Crystal & Symmetry & Method & Largest altermagnetic band splitting [eV] & Average AM spin splitting [eV] & Stabilization energy of the best altermagnetic state over the best non-altermagnetic state [meV per magnetic atom] \\
\hline
SrV4O9 & P4/n & r2SCAN+U & 0.07 & 0.024 & -0.1 \\